First-principles data

Nb3Ru5Ni4 [Pmmm, #47], under biaxial strain of -3% in the (100) plane by HISS → density of states within about 0.4 eV of the Fermi level 0.437 states/eV per atom, energy relative to the unstrained cell 36.22 meV/atom, mean in-plane stress, positive in tension -15.44 GPa
EuGaPb [P6_3/mmc, #194] by r²SCAN (remark: doubtful) → density of states within about 0.4 eV of the Fermi level 1.342 states/eV per atom
Sn2Se3Te [P-6m2, #187], lattice parameters set to Ti2Se3Te values by r²SCAN → density of states within about 0.4 eV of the Fermi level 0.405 states/eV per atom
Ca2LaIn9 [I4/mmm, #139] by r²SCAN → density of states within about 0.4 eV of the Fermi level 0.490 states/eV per atom
Ag3InGa2Se6 [C2/m, #12] by r²SCAN → density of states within about 0.4 eV of the Fermi level 0.284 states/eV per atom
Li2GaMnSe4 [P2/m, #10], FM by N12 → density of states within about 0.4 eV of the Fermi level 0.378 states/eV per atom, spin polarisation near the Fermi level -0.56 %, largest spin moment on one atom 3.256 μB
Cs2CrClBr5 [I4mm, #107], alternating spin-up and spin-down (001) planes by PBEsol → density of states within about 0.4 eV of the Fermi level 0.937 states/eV per atom, largest spin moment on one atom 2.208 μB, energy relative to the ferromagnetic start 10.20 meV per Cr atom
ZrMoGaC [P3m1, #156] by r2SCAN+rVV10 → density of states within about 0.4 eV of the Fermi level 0.438 states/eV per atom
PbSn4HgSe6 [P2/m, #10], under biaxial strain of +2% in the (010) plane by WC → density of states within about 0.4 eV of the Fermi level 0.189 states/eV per atom
In8AsPS4 [Amm2] by vdW-DF-C09 → density of states within about 0.4 eV of the Fermi level 0.247 states/eV per atom
WTiMo2Se8 [Imm2, #44] by r2SCAN+rVV10 → density of states within about 0.4 eV of the Fermi level 0.293 states/eV per atom
BaAuGa [Pnma, #62] by r²SCAN → density of states within about 0.4 eV of the Fermi level 0.486 states/eV per atom
Mo2IrNiSi2 [F-43m, #216], at 8 GPa by TM → density of states within about 0.4 eV of the Fermi level 0.908 states/eV per atom
Ba5Ga5Sn [P-6m2, #187] by N12 → density of states within about 0.4 eV of the Fermi level 0.462 states/eV per atom
CrWB4 [P6/mmm, #191] by r²SCAN → density of states within about 0.4 eV of the Fermi level 0.342 states/eV per atom, spin polarisation near the Fermi level 9.85 %, largest spin moment on one atom 2.286 μB
LuScNb2Si2 [P4mm] by HSE06 → density of states within about 0.4 eV of the Fermi level 0.634 states/eV per atom
silicon diphosphide (SiP2) [Pa-3, #205], lattice parameters set to GeP2 values by PBEsol → density of states within about 0.4 eV of the Fermi level 0.162 states/eV per atom
In5GaNAs5 [Cm, #8], at 6 GPa by r²SCAN → density of states within about 0.4 eV of the Fermi level 0.083 states/eV per atom
CrRhNi2 [I-4m2, #119] by r²SCAN → density of states within about 0.4 eV of the Fermi level 1.103 states/eV per atom, largest spin moment on one atom 2.539 μB
ZrGe5As8 [I-4] by OFR2 → density of states within about 0.4 eV of the Fermi level 0.333 states/eV per atom
CaMoO3 [I4/mcm, #140], lattice parameters set to SrMoO3 values by HSE06 → density of states within about 0.4 eV of the Fermi level 0.344 states/eV per atom
Ta2Fe3Co [P6_3/mmc, #194] by r²SCAN → density of states within about 0.4 eV of the Fermi level 1.066 states/eV per atom, spin polarisation near the Fermi level -9.97 %, largest spin moment on one atom 1.980 μB
Hf4CoNi3Si4 [Pm, #6] by optB88-vdW → density of states within about 0.4 eV of the Fermi level 0.556 states/eV per atom
Ga8N4As3Sb [P3m1, #156] by r2SCAN+D3(BJ) → density of states within about 0.4 eV of the Fermi level 0.139 states/eV per atom